Q: What does rev-vdW-DF2 give for F/Al3Ti(110) (Al-terminated surface) (the most weakly bound atom of an adsorbed layer of 5.7 F atoms/nm² (4 per cell), with the others left on the surface, most stable site)?
A: The F vibrational frequency (lowest of three modes, frozen lattice) is 193 cm^-1, the ν_mid(F) (middle of 3 modes, fixed host) is 277 cm^-1 and the F vib. freq. (fixed host, max. of 3 modes) is 392 cm^-1.

Q: What does rev-vdW-DF2 give for interstitial F in the subsurface of Al/Co-terminated CoAl(110) (the most weakly bound atom of an adsorbed layer of 4.4 F atoms/nm² (3 per cell), with the others left on the surface, most stable site up to 2.15 Å deep)?
A: The F vibrational frequency (lowest of three modes, frozen lattice) is 291 cm^-1, the ν_mid(F) (middle of 3 modes, fixed host) is 360 cm^-1 and the F vib. freq. (fixed host, max. of 3 modes) is 450 cm^-1.

Q: What does rev-vdW-DF2 give for the F in-diffusion saddle point for the Si termination of TaSi2(10-12) (the most weakly bound atom of an adsorbed layer of 4.9 F atoms/nm² (5 per cell), with the others left on the surface, between its most stable site up to 2.15 Å deep and that 2.15 to 4.3 Å deep) (remark: rough, as the saddle is mainly a motion of other atoms; the saddle leads to a state with a displaced host atom)?
A: The frozen-host vibration frequency of the fluorine atom for the softer of its two modes transverse to the path is 268 cm^-1 and the F local vibrational mode (LVM) frequency, higher of two normal to the migration path, host frozen is 285 cm^-1.

Task: estimate the rev-vdW-DF2 result for F/IrSi(011) (Si-terminated surface) (axes b < a < c, 1.3 F atoms/nm², most stable site).
Answer: F vibrational frequency (lowest of three modes, frozen lattice) 111 cm^-1, ν_mid(F) (middle of 3 modes, fixed host) 130 cm^-1 and F vib. freq. (fixed host, max. of 3 modes) 620 cm^-1